{"compound": "BrIPd", "space_group": "P2_12_12_1", "method": "an optimally tuned hybrid (PBE-based, with a spin-orbit correction)", "calculated band gap indirectness (E_dir − Eg) from the optimally tuned hybrid [eV]": 0.03}
{"compound": "ReS28TaW12", "space_group": "Pm", "method": "r2SCAN with independent particles and HSE06's gap, at long wavelengths", "Δn(ω→0) in the IPA": 0.639, "zero-frequency IPA refractive index n(0)": 3.28}
{"compound": "YZrN2", "space_group": "Fd-3m", "method": "DFT-r2SCAN", "volume per atom [Å³/atom]": 13}
{"compound": "Ag2GeMgTe4", "space_group": "I-4", "method": "DFT-HSE06", "formation energy per atom [eV atom⁻¹]": -0.4}